Crystal & Symmetry & Theory & Result \\
\hline
B1 MgTe & - & PET-OMAD-S (machine-learned potential) & Poisson's ratio (Hill average) 0.255; longitudinal speed of sound in a polycrystal 4.372 km/s; transverse speed of sound in a polycrystal 2.509 km/s; elastic Debye temperature 281.0 K \\
TiVMo2N2 & Imm2 & HSE06 & volume 11.2 Å³ per atom \\